DFT results

According to PW6B95-D3(BJ)//ωB97X-D3(BJ), the gas-phase abstraction Sc(Me-amd)3 + H → Sc(CH3NC(CH3)NCH2)(Me-amd)2 + H2 (Me-amd: N,N'-dimethylacetamidinate) (remark: the same calculation in ωB97M-V missed its lab check on transition metals' reaction enthalpies) has a ΔH_rxn at 298 K of -84.7 kJ/mol.
At the PBE0-D3(BJ)//ωB97X-D3(BJ) level, the gas-phase ligand exchange SiF4 + SiCl4 → SiClF3 + SiCl3F (remark: not checked against measurements) shows a ΔH_rxn at 298 K of 4.7 kJ/mol.